Calculated properties

r2SCAN predicts that SnGa₂Co₃Ge (C2/c, #15) (spins ferromagnetic) has a ΔEf of -0.04 eV/atom.
r2SCAN+rVV10 gives SnIrTe₄ (P2/m, #10) a ΔEf of -0.27 eV/atom.
LDA gives BiAsSe₃ (R3m, #160) a ΔEf of -0.22 eV/atom.
optB86b-vdW predicts that Sn₃Cu₇Ni₂ (Imm2, #44) (remark: doubtful: it includes the strain energy of another functional's geometry) has a ΔEf of -0.03 eV/atom.
HSE06 predicts that Ti₂CuTe₄ (C2/m, #12) has a ΔEf of -0.65 eV/atom.
HSE06 predicts that Ga₃In₂P₄Sb (Cm, #8) (remark: doubtful: it includes the strain energy of another functional's geometry) has a ΔEf of -0.35 eV/atom.
LDA predicts that Ag₃NiPt₂ (C2/m, #12) (remark: doubtful: it includes the strain energy of another functional's geometry) has a ΔEf of 0.06 eV/atom.
SevenNet-0 (machine-learned potential) predicts that BaLi4GeSi2 (P4/mmm) (remark: doubtful: it relaxed to a cell whose proportions differ from the given one's by over 8%) has a ΔEf of -0.26 eV/atom.
PET-OMAD-S (machine-learned potential) gives VHf₂ScC₄ (P2/m, #10) a ΔEf of -0.70 eV/atom.
PBEsol gives Zr₃Mg₂O₈ (C2/m, #12) a ΔEf of -3.17 eV/atom.
optB88-vdW predicts that TiIrO4 (Pmmm) (remark: doubtful: it includes the strain energy of another functional's geometry) has a ΔEf of -2.14 eV/atom.
PBEsol gives Cd₄PbS₅ (I4/mmm, #139) a ΔEf of -0.51 eV/atom.